First-principles data

With MACE-MPA-0 (machine-learned potential), we obtain for LaCuPO (R-3m) a stiffness matrix element C44 of 46.12 GPa, a Hill-averaged Poisson ratio of 0.316, a longitudinal wave speed c$_{L}$ in a polycrystal of 5.459 km s⁻¹, a v$_{t}$ (polycrystal) of 2.829 km s⁻¹ and a Debye temperature from elastic constants of 363.2 K.
Calculations on Ti3S (P6322) (on the lattice of Zr3S) with SevenNet-0 (machine-learned potential) (remark: doubtful: it relaxed to a cell whose proportions differ from the given one's by over 8%) yield a stiffness matrix element C44 of 21.26 GPa, a Hill-averaged Poisson ratio of 0.250, a longitudinal wave speed c$_{L}$ in a polycrystal of 3.914 km s⁻¹, a v$_{t}$ (polycrystal) of 2.259 km s⁻¹ and a Debye temperature from elastic constants of 266.4 K.